bond scission of adsorbed CHNH2 that gives NH2* and CH* on the Si-terminated (111) surface of CoSi2 by harmonic transition-state theory on r2SCAN+rVV10//rev-vdW-DF2 (remark: the same calculation in rev-vdW-DF2 missed its lab check on barriers) => log10 of the forward rate constant in s⁻¹ (200 °C) 4.8, log10 of the forward rate constant in s⁻¹ (300 °C) 6.3, log10 of the forward rate constant in s⁻¹ (400 °C) 7.4, log10 of the backward rate constant in s⁻¹ (300 °C, per site at unit coverages) 2.3
P21/c HfO2 with 6.25% of the cations replaced by C, zero external stress, random alloy modelled by one Hf30C2O64 SQS by r2SCAN+rVV10 => mean Bader charge of C 2.39 e, mean Bader charge of Hf 2.72 e, mean Bader charge of O -1.35 e
Si-Ge bond breaking by NH2O⁻(aq) in SiGe modeled as a Si(GeH3)(OH)2-GeH3 cluster, associative pathway, 3 additional explicit waters, etchant concentration 1 mol/L by r2SCAN-D4/SMD//B3LYP-D4 (remark: this method missed its lab check; ωB97M-V's barriers for Ge and SiGe are far above those from measured etch rates) => Gibbs energy barrier at 25 °C (largest rise from the reactants or any minimum reached first) 41.0 kJ/mol, log10 of the Eyring rate per bond in s⁻¹ (25 °C, 1 mol/L of etchant) 5.6
pristine W(110), surface W atom (bonded to 10 W, and to O of the adsorbate; level with the adsorbate-free surface's top heavy atom; one of 3 alike) beside intact adsorbed HCOOH, 0.88 nm⁻² coverage by RPBE ΔSCF on r2SCAN+rVV10 geometries (remark: its lab check passed, but had no case like this) => core-level W 4f7/2 binding energy (from the Fermi level, calibrated to one measured line) 31.38 eV, core-level W 4f7/2 binding-energy shift (relative to the substrate's own line) -0.02 eV
o-HfO2 (Pca21) with 12.5 cation % Y filled layer by layer into adjacent cation planes stacked along [001] and compensating vacancies at 3.12% of the O positions, Hf28Y4O62 cell at its equilibrium lattice parameters by r2SCAN+rVV10 (remark: a more distorted form of the stress-free polar phase is lower) => mean Born effective charge of Y 3.95 e, mean Born effective charge of Hf 5.14 e, mean Born effective charge of O -2.58 e
gallium(III) nitride (GaN) (P6_3mc, no. 186), four-layer ABC-stacked (cubic) inclusion on (0001), for the two interfaces together by PBEsol on r2SCAN geometries => step in an electron's potential energy across the fault (going towards the cation face) -0.356 eV
polar orthorhombic ZrO2 (space group 29) with a cation-site Ge fraction of 6.25%, (111) film, εxx = εyy = -1%, single SQS cell (Zr30Ge2O64) by r2SCAN+rVV10 (remark: not checked against measurements) => calculated band gap (counting any defect levels) 4.31 eV
sublimation 1/2 Cu2(C11H23N2O)2(s) → CuC11H23N2O(g) (C11H23N2O has SMILES CC(C)N=C([N-]C(C)C)OC(C)(C)C), molecular crystal, orthorhombic, Pbca, Z = 4 by rev-vdW-DF2 (remark: this method missed its lab check on differences between like compounds; this functional's sublimation energies depend on the pseudopotentials) => static sublimation energy (no vibrations) 306.6 kJ/mol, sublimation enthalpy at 298 K 299.6 kJ/mol
H2S adsorbed on amorphous SiO2 with 4.1 F per nm², coverage 0.69 per nm², intact by RPBE-D3//r2SCAN+rVV10 (remark: not checked against measurements; one small patch, and a learned potential made the glass; the surface is metastable, as it has a lower form) => adsorption energy (negative if bound) -0.27 eV
N/HfSi(210) (atomic adlayer, Si-terminated substrate, b < c < a), A = 1.07 nm² by harmonic free energies on r2SCAN+rVV10//rev-vdW-DF2 (remark: not checked against measurements; rough, and ignores reactions; a lower bound, as no denser layer was counted) => equilibrium coverage (200 °C, under 10 Pa of N2) 15.9 per nm², equilibrium coverage (300 °C, under 10 Pa of N2) 15.9 per nm², equilibrium coverage (400 °C, under 10 Pa of N2) 15.9 per nm²
YCoIn5 (P4/mmm, no. 123), after r2SCAN structural relaxation by PBEsol + Boltzmann transport with a constant mean free path (remark: the same calculation in r2SCAN missed its lab check) => apparent carrier density from the size of the mean Hall coefficient at 295 K 5.65 ×10²² cm⁻³, Hall mobility at 295 K per nm of mean free path 0.597 cm²/(V s)
nitrogen substituting for oxygen in amorphous In2O3, on a fourfold-coordinated O site with In neighbors at 2.12, 2.12, 2.18 and 2.25 Å in the defect-free host by r²SCAN (remark: a learned potential made the glass; not checked against measurements, and a related check on crystals missed; the RPA puts such levels lower in energy; one site in one model) => transition level below conduction band (+1/-1) 0.51 eV